Calculated properties

[HSE06] a Si dangling bond (backed by two Si and one Ge) with N in place of the Si near the interface of SiO2 on Si0.5Ge0.5(001) strained to Si, 0.8 Å into the Si0.5Ge0.5 from interface 2 (remark: one site in one model; shallow levels aren't counted): stable charge state for EF from EV to EC in Si0.5Ge0.5 = 0.00 e